First-principles data

cuprite-type silver oxide (111) surface, 8.2 Å thick film / HSE06+D3(BJ) / IP 5.56 eV
AlBN2 in R3m, (11-20) surface, 5.7 Å film / DFT (PBE) / IP 5.22 eV
hexagonal indium nitride (11$\bar{2}$0) surface, 5.4 Å thick film / PBE+D3 / IP 5.20 eV
triclinic Re$_3$Se$_4$Cl in P$\bar{1}$, #2, 2D slab, 2-layer slab / optB88-vdW / IP 6.40 eV
β-bismuth trifluoride (001) surface, 7.6 Å thick film / DFT (PBEsol) / IP 7.73 eV
rhombohedral C (carbon) in R$\bar{3}$m, #166, 2D slab, 3-layer slab / LAK / IP 4.27 eV [measured: C (graphene, P6/mmm): ionisation energy = 4.6 eV (monolayer)]
trigonal MgCd$_2$ZnS$_4$ (11$\bar{2}$0) surface in P3m1, #156, 6.0 Å thick film / HSE06@PBE / IP 6.79 eV
orthorhombic In$_2$GaP$_3$ (010) surface in Imm2, #44, 6.1 Å thick film / HSE06@PBE / IP 5.43 eV